{"formula": "low-cristobalite SiO₂(101) with 4.9 NH₂ per square nanometre", "case": "etch step (*O)3Si(NH2) + HF(g) → (*O)3SiF + NH3(g) (HF replacing NH2), simulation cell of 1.63 nm²", "xc": "r2SCAN+rVV10", "remark": "not checked against measurements; the surface is metastable, as it has a lower form", "adsorption energy before reaction (negative if bound) [eV]": -0.70, "reaction energy (from the separated reactants to the separated products) [eV]": -0.71, "reaction energy (from the separated reactants to the separated products, at the best site found) [eV]": -0.85, "reaction energy (from the separated reactants to the adsorbed products, before desorption) [eV]": -1.08, "desorption energy of the gaseous product [eV]": 0.37}